1. Be2Sn2AsP3 in C2: r2SCAN ionisation energy of a hydrogen-like donor 37.2 meV, effective Bohr radius of a hydrogenic donor 15.4 Å, static dielectric constant for point-charge screening 12.1
2. ZnMg$_2$S$_3$ in Cmc2$_1$, orthorhombic: r²SCAN+rVV10 ionisation energy of a hydrogen-like donor 82.4 meV, effective Bohr radius of a hydrogenic donor 12.66 Å, static dielectric constant for point-charge screening 6.9
3. ZnBaS$_2$ in Pnma, orthorhombic: r2SCAN ionisation energy of a hydrogen-like donor 32.0 meV, effective Bohr radius of a hydrogenic donor 13.3 Å, static dielectric constant for point-charge screening 17.2
4. ScBi$_3$S$_6$ in R$\bar{3}$, rhombohedral: r²SCAN+rVV10 ionisation energy of a hydrogen-like donor 7.6 meV, effective Bohr radius of a hydrogenic donor 28.6 Å, static dielectric constant for point-charge screening 33.1